Crystal	System	Functional	Remark	Result
amorphous InGaZnO4 with a low mass density of 4.75 g cm⁻³	Zn atom (bonded to 4 O at 1.91 to 2.09 Å), quenched structure 7, no defects	HSE06 on r²SCAN geometries	such values missed their lab check; a learned potential made the glass; the sign means little, as η is near 1	quadrupole coupling C_Q of ⁶⁷Zn 24.8 MHz
a-InGaZnO (In:Ga:Zn = 1:1:4)	Zn atom (bonded to 4 O; 3.45 Å from the defect) at an O vacancy holding one H (charge +1; as H on metal; the missing O was bonded to 4 Zn; nearest metals Zn at 2.0 Å, Zn at 2.0 Å, Zn at 2.0 Å, Zn at 3.0 Å and Zn at 3.4 Å)	LAK on r²SCAN geometries	such values missed their lab check; a learned potential made the glass; the sign means little, as η is near 1	quadrupole coupling C_Q of ⁶⁷Zn 32.6 MHz
a-InGaZnO (In:Ga:Zn = 4:2:3)	Zn atom (bonded to 3 O; to 4 O without the defect; 2.56 Å from the defect) at an O vacancy holding two H (charge +2; as one H on metal and a hydroxyl; the missing O was bonded to 3 In and 1 Zn; nearest metals In at 2.0 Å, Zn at 2.1 Å, In at 2.3 Å, In at 2.7 Å and Ga at 3.1 Å)	r2SCAN	such values missed their lab check; a learned potential made the glass	quadrupole coupling C_Q of ⁶⁷Zn 51.0 MHz; field-gradient asymmetry η 0.69
a-InGaZnO (In:Ga:Zn = 1:1:2)	Zn atom (bonded to 4 O at 1.93 to 1.97 Å), quenched structure 5, no defects	LAK on r²SCAN geometries	such values missed their lab check; a learned potential made the glass	quadrupole coupling C_Q of ⁶⁷Zn -9.9 MHz